First-principles data

## a-InGaZnO<sub>4</sub> at a low density of 5.53 g/cm³, Ga atom (bonded to 5 O; 3.77 Å from the defect) at interstitial H (charge -1; as a hydroxyl; nearest metals Zn at 2.5 Å, Zn at 2.5 Å, In at 2.6 Å, Ga at 2.7 Å and Ga at 2.9 Å)
HSE06 on r2SCAN geometries results
remark: such values missed their lab check; a learned potential made the glass; metals trap two of the electrons, and in HSE06 such forms are almost never as stable as charge +1
⁷¹Ga quadrupole coupling C_Q (eQV_zz/h): 21.1 MHz